Computed values

When the reaction C6H6N* + H* → aniline at a full inhibitor layer of aniline (bound by aniline + OH* → C6H6N* + H2O; 4.2 per nm²) on amorphous HfO2 with 6.7 OH/nm² (1.19 nm² supercell) is calculated with ωB97M-V//r²SCAN+rVV10 (remark: r2SCAN+rVV10 missed its lab check on layers' densities and losses; a higher saddle may lie on the way; an unconfirmed saddle; one patch of a glass that a learned potential made), the energy barrier is 0.67 eV. When decohesion at a (0001) layer of nickel atoms substituting for cobalt in cobalt metal (Co) (P6_3/mmc) (Ni areal density 4.78 nm⁻², i.e. 1 per 4 in-plane primitive cells, uncharged cell, interlayer spacing 1.98 Å at the cut) is calculated with DFT-PBEsol, the largest site magnetic moment with the two halves pulled rigidly apart by 2.2 Å is 1.76 μB and the largest magnetic moment on any atom after complete rigid separation is 1.75 μB.